HSE06 with spin–orbit coupling predicts that the interface of In0.5625Al0.4375As0.125P0.875 with In0.9375Ga0.0625P, strained to InP (001) has a ΔE_c (In0.9375Ga0.0625P relative to In0.5625Al0.4375As0.125P0.875) of -0.424 eV, a ΔE_v (In0.5625Al0.4375As0.125P0.875 relative to In0.9375Ga0.0625P) of -0.0380 eV, a computed E_g(In0.5625Al0.4375As0.125P0.875) of 1.83 eV and a computed E_g(In0.9375Ga0.0625P) of 1.36 eV.
HSE06 with spin–orbit coupling predicts that the interface of InP with In0.125Al0.875As0.4375Sb0.5625, strained to InP (001) has a ΔE_c (In0.125Al0.875As0.4375Sb0.5625 relative to InP) of 0.642 eV, a ΔE_v (InP relative to In0.125Al0.875As0.4375Sb0.5625) of -0.623 eV, a computed E_g(InP) of 1.38 eV and a computed E_g(In0.125Al0.875As0.4375Sb0.5625) of 1.40 eV.
a dielectric-dependent hybrid with spin–orbit coupling predicts that the interface of PbSnO3 with SrHf0.75Sn0.25O3, strained to Ba0.5Pb0.5SnO3 (001) (remark: this method failed a lab check: barrier for electrons) has a ΔE_c (SrHf0.75Sn0.25O3 relative to PbSnO3) of 2.49 eV.
HSE06 with spin–orbit coupling predicts that the interface of In0.25Al0.25Ga0.5As with AlAs, strained to GaAs (001) has a ΔE_c (AlAs relative to In0.25Al0.25Ga0.5As) of 0.0553 eV, a ΔE_v (In0.25Al0.25Ga0.5As relative to AlAs) of 0.534 eV, a computed E_g(In0.25Al0.25Ga0.5As) of 1.38 eV and a computed E_g(AlAs) of 1.97 eV.
HSE06 with spin–orbit coupling gives the interface of GaAs with Al0.9375Ga0.0625As0.6875P0.3125, strained to GaAs (001) a ΔE_c (Al0.9375Ga0.0625As0.6875P0.3125 relative to GaAs) of -0.0286 eV, a ΔE_v (GaAs relative to Al0.9375Ga0.0625As0.6875P0.3125) of 0.648 eV, a computed E_g(GaAs) of 1.30 eV and a computed E_g(Al0.9375Ga0.0625As0.6875P0.3125) of 1.92 eV.
HSE06 with spin–orbit coupling gives the interface of In0.875Ga0.125As with In0.8125Ga0.1875As0.75P0.25, strained to GaSb (001) a ΔE_c (In0.8125Ga0.1875As0.75P0.25 relative to In0.875Ga0.125As) of 0.124 eV, a ΔE_v (In0.875Ga0.125As relative to In0.8125Ga0.1875As0.75P0.25) of 0.0337 eV, a computed E_g(In0.875Ga0.125As) of 0.218 eV and a computed E_g(In0.8125Ga0.1875As0.75P0.25) of 0.376 eV.
a dielectric-dependent hybrid with spin–orbit coupling gives the interface of Sr0.5Ca0.5TiO3 with AgNbO3, strained to AgNbO3 (001) (remark: this method failed a lab check: barrier for electrons) a ΔE_c (AgNbO3 relative to Sr0.5Ca0.5TiO3) of -0.710 eV.
HSE06 with spin–orbit coupling gives the interface of Zn0.1875Cd0.8125Se with Cd0.9375Mg0.0625S0.3125Se0.5625Te0.125, strained to InP (001) a ΔE_c (Cd0.9375Mg0.0625S0.3125Se0.5625Te0.125 relative to Zn0.1875Cd0.8125Se) of 0.0173 eV, a ΔE_v (Zn0.1875Cd0.8125Se relative to Cd0.9375Mg0.0625S0.3125Se0.5625Te0.125) of -0.101 eV, a computed E_g(Zn0.1875Cd0.8125Se) of 1.46 eV and a computed E_g(Cd0.9375Mg0.0625S0.3125Se0.5625Te0.125) of 1.37 eV.
HSE06 with spin–orbit coupling predicts that In0.1875Ga0.8125As/In0.6875Ga0.3125P on GaAs(001) has a ΔE_c (In0.6875Ga0.3125P relative to In0.1875Ga0.8125As) of 0.176 eV, a ΔE_v (In0.1875Ga0.8125As relative to In0.6875Ga0.3125P) of 0.459 eV, a computed E_g(In0.1875Ga0.8125As) of 1.03 eV and a computed E_g(In0.6875Ga0.3125P) of 1.67 eV.
HSE06 with spin–orbit coupling gives the interface of Zn0.5Mg0.5S0.4375Se0.5625 with ZnS0.1875Se0.8125, strained to ZnSe (001) a ΔE_c (ZnS0.1875Se0.8125 relative to Zn0.5Mg0.5S0.4375Se0.5625) of -0.202 eV, a ΔE_v (Zn0.5Mg0.5S0.4375Se0.5625 relative to ZnS0.1875Se0.8125) of -0.577 eV, a computed E_g(Zn0.5Mg0.5S0.4375Se0.5625) of 3.18 eV and a computed E_g(ZnS0.1875Se0.8125) of 2.40 eV.
HSE06 with spin–orbit coupling predicts that the interface of AlP with Al0.8125Ga0.1875P0.9375Sb0.0625, strained to GaP (001) has a ΔE_c (Al0.8125Ga0.1875P0.9375Sb0.0625 relative to AlP) of 0.0854 eV, a ΔE_v (AlP relative to Al0.8125Ga0.1875P0.9375Sb0.0625) of -0.518 eV, a computed E_g(AlP) of 2.20 eV and a computed E_g(Al0.8125Ga0.1875P0.9375Sb0.0625) of 1.77 eV.
HSE06 with spin–orbit coupling predicts that the interface of GaAs0.8125P0.1875 with AlAs0.6875P0.3125, strained to GaAs (001) has a ΔE_c (AlAs0.6875P0.3125 relative to GaAs0.8125P0.1875) of -0.158 eV, a ΔE_v (GaAs0.8125P0.1875 relative to AlAs0.6875P0.3125) of 0.629 eV, a computed E_g(GaAs0.8125P0.1875) of 1.46 eV and a computed E_g(AlAs0.6875P0.3125) of 1.93 eV.
HSE06 with spin–orbit coupling predicts that the interface of Al0.0625Ga0.9375As0.1875Sb0.8125 with In0.75Ga0.25As, strained to InP (001) has a ΔE_c (In0.75Ga0.25As relative to Al0.0625Ga0.9375As0.1875Sb0.8125) of -0.842 eV, a ΔE_v (Al0.0625Ga0.9375As0.1875Sb0.8125 relative to In0.75Ga0.25As) of 0.597 eV, a computed E_g(Al0.0625Ga0.9375As0.1875Sb0.8125) of 0.694 eV and a computed E_g(In0.75Ga0.25As) of 0.448 eV.
HSE06 with spin–orbit coupling predicts that the interface of Zn0.6875Cd0.3125Se with Zn0.8125Cd0.1875Se0.875Te0.125, strained to Zn0.75Cd0.25Se (001) has a ΔE_c (Zn0.8125Cd0.1875Se0.875Te0.125 relative to Zn0.6875Cd0.3125Se) of 0.144 eV, a ΔE_v (Zn0.6875Cd0.3125Se relative to Zn0.8125Cd0.1875Se0.875Te0.125) of -0.227 eV, a computed E_g(Zn0.6875Cd0.3125Se) of 1.91 eV and a computed E_g(Zn0.8125Cd0.1875Se0.875Te0.125) of 1.83 eV.
HSE06 with spin–orbit coupling predicts that In0.75Ga0.25As0.0625P0.9375/In0.625Ga0.375As on InP(001) has a ΔE_c (In0.625Ga0.375As relative to In0.75Ga0.25As0.0625P0.9375) of -0.397 eV, a ΔE_v (In0.75Ga0.25As0.0625P0.9375 relative to In0.625Ga0.375As) of -0.357 eV, a computed E_g(In0.75Ga0.25As0.0625P0.9375) of 1.29 eV and a computed E_g(In0.625Ga0.375As) of 0.536 eV.
HSE06 with spin–orbit coupling gives the interface of Si0.625Ge0.375 with Ge, strained to Si0.625Ge0.375 (001) a ΔE_c (Ge relative to Si0.625Ge0.375) of 0.313 eV, a ΔE_v (Si0.625Ge0.375 relative to Ge) of -0.654 eV, a computed E_g(Si0.625Ge0.375) of 0.990 eV and a computed E_g(Ge) of 0.649 eV.